DFT results

formula  space group  case  functional  density of states within about 0.2 eV of the Fermi level [states/eV per atom]
TaAu5  P4/mmm  (110) surface, 6.2 Å film  r²SCAN+SOC  0.531
NbCo₄Al₅  P4/mmm, tetragonal  -  r²SCAN  0.469